## V_O defect in the interface region of a-HfO2 on a-SiO2, layer: amorphous HfO2, distance from interface 1: 5.5 Å, bonded atoms: 3 Hf
TASK results
remark: one site in one model; the same calculation in HSE06 missed its lab check
E(+1/0) − EV, with EV of amorphous HfO2: 4.10 eV